r2SCAN run on diamond cubic Si (Fd-3m), Te on Si's site, net spin 0 μB at charge +2 and 1 μB at charge +1 (remark: such barriers missed their lab check, and real ones can be far lower) finished: Marcus activation energy for electron capture by the defect in charge state +2 = 1.30 eV, classical hole capture barrier at charge +1 from the configuration coordinate diagram = 1.06 eV, Marcus hole-capture barrier, q = +1 = 1.39 eV